DFT results

## Hf2Rh6C in Fm-3m, neutral O interstitial, 36-atom cell, from the pure elements
HSE06 results
remark: doubtful: it includes the strain energy of another functional's geometry
defect formation energy: 0.9 eV

## Cd5Zn2Te7 in #160, neutral V_{Cd} (site 1 of 5), 42-atom cell, chemical potentials of the pure elements
PBEsol results
defect formation energy: 2.3 eV

## Mg3Cd2Zn3O8 in #8, neutral V_{Zn} (site 2 of 3), 32-atom cell, chemical potentials of the pure elements
HSE06 results
remark: doubtful: it includes the strain energy of another functional's geometry
defect formation energy: 6.7 eV

## Rh4Cu2B3 in #38, neutral B_{Rh} (site 3 of 4), 36-atom cell, chemical potentials of the pure elements
HSE06 results
remark: doubtful: it includes the strain energy of another functional's geometry
defect formation energy: 4.1 eV

## AgHgF6 in #2, neutral Hg_{i}, 32-atom cell, chemical potentials of the pure elements
LDA results
remark: doubtful: it includes the strain energy of another functional's geometry
defect formation energy: -4.6 eV

## V2CS in R-3m, neutral V vacancy, 28-atom cell, from the pure elements
MACE-MPA-0 (machine-learned potential) results
defect formation energy: 2.5 eV

## Ga6P3As2Sb in #25, neutral Sb_{i}, 24-atom cell, chemical potentials of the pure elements
r2SCAN results
defect formation energy: 4.1 eV

## RbKSn2Bi2 in #156, neutral V_{Sn} (site 1 of 2), 24-atom cell, chemical potentials of the pure elements
BLYP results
remark: doubtful
defect formation energy: 1.2 eV

## CuMn2InSe4 in #121, neutral Mn_{Se}, 32-atom cell, chemical potentials of the pure elements
r2SCAN results
remark: doubtful: it includes the strain energy of another functional's geometry
defect formation energy: 3.5 eV

## ZrCu5Al7 in C2, neutral Cu vacancy (next to 7 Al and 3 Cu), 26-atom cell, from the pure elements
MACE-MPA-0 (machine-learned potential) results
defect formation energy: 1.0 eV

## Fe2Pt in Pnma, neutral B interstitial, 24-atom cell, Fe-rich
PET-OMat-S (machine-learned potential) results
defect formation energy: 0.3 eV

## WSSe in Pnnm, neutral W vacancy, 24-atom cell, from the pure elements
r2SCAN+D3(BJ) results
defect formation energy: 5.3 eV

## Pd8Si2P in #2, neutral V_{Si}, 33-atom cell, chemical potentials of the pure elements
PBEsol results
defect formation energy: 3.1 eV

## Rb2PdI6 (rubidium hexaiodopalladate) in #87, neutral V_{I} (5-fold site), 36-atom cell, chemical potentials of the pure elements
PBEsol results
defect formation energy: 1.0 eV

## Sc5Ru4Ga in #123, neutral V_{Sc} (site 2 of 3), 40-atom cell, chemical potentials of the pure elements
PBEsol results
defect formation energy: 5.1 eV

## CsCl-type ZnZr, neutral V_{Zr}, Zr-rich environment, 32 atoms per supercell
MACE-MPA-0 (machine-learned potential) results
defect formation energy: 1.9 eV

## AuCuIn2Sn4 in #156, neutral V_{Sn} (next to 3 Au and 3 Cu), 32-atom cell, chemical potentials of the pure elements
PBEsol results
remark: doubtful
defect formation energy: 1.4 eV

## HgZn7S8 in #156, neutral V_{Zn} (site 2 of 7), 48-atom cell, chemical potentials of the pure elements
mBEEF results
remark: doubtful: it includes the strain energy of another functional's geometry
defect formation energy: 4.1 eV

## Mn2AgAl3 in #123, neutral Al_{Mn}, 24-atom cell, chemical potentials of the pure elements
mBEEF results
remark: doubtful: it includes the strain energy of another functional's geometry
defect formation energy: 0.6 eV

## InSiTe3, neutral Te vacancy in a sheet, 30-atom cell, from the pure elements
PET-OMat-S (machine-learned potential) results
defect formation energy: 1.3 eV

## NbRuGe in #187, neutral V_{Ru}, 36-atom cell, chemical potentials of the pure elements
vdW-DF-cx results
remark: doubtful: it includes the strain energy of another functional's geometry
defect formation energy: 2.3 eV

## ZrAuAl2 in #123, neutral Al_{Au}, 32-atom cell, chemical potentials of the pure elements
PBEsol results
defect formation energy: 0.0 eV

## CdGa5Al5O16 in #8, neutral V_{O} (site 1 of 12), 27-atom cell, chemical potentials of the pure elements
PBEsol results
defect formation energy: 3.9 eV

## ZrV4W in F-43m, neutral V-on-W antisite, 24-atom cell, from the pure elements
HSE06 results
remark: doubtful: it includes the strain energy of another functional's geometry
defect formation energy: 1.0 eV

## TiTaAl2 in #123, neutral V_{Ta}, 32-atom cell, chemical potentials of the pure elements
r2SCAN+D3(BJ) results
defect formation energy: 1.7 eV

## Sr2PtH4 in #139, neutral Pt_{i}, 35-atom cell, chemical potentials of the pure elements
PBEsol results
defect formation energy: -0.4 eV

## PtNi6AgAl8 in #65, neutral V_{Ni} (site 2 of 3), 32-atom cell, chemical potentials of the pure elements
AM05 results
remark: doubtful: it includes the strain energy of another functional's geometry
defect formation energy: 1.3 eV

## Y2NCl3 in #60, neutral V_{N}, 24-atom cell, chemical potentials of the pure elements
r2SCAN+rVV10 results
defect formation energy: 5.1 eV

## Ta2WV3C6 in #12, neutral Va_{Ta}, 24-atom cell, chemical potentials of the pure elements
r2SCAN+SOC results
defect formation energy: 4.0 eV

## Ti4PdS8 in #119, neutral Pd_{Ti}, 26-atom cell, chemical potentials of the pure elements
HSE06 results
remark: doubtful: it includes the strain energy of another functional's geometry
defect formation energy: 3.7 eV

## Ba2Ag4BiAs3 in P-4m2, neutral Kr interstitial, 30-atom cell, from the pure elements
r2SCAN results
remark: doubtful
defect formation energy: 3.9 eV

## BaPt2As2 in I4/mmm, neutral H interstitial, 25-atom cell, from the pure elements
r2SCAN+SOC results
remark: doubtful: it includes the strain energy of another functional's geometry
defect formation energy: -0.3 eV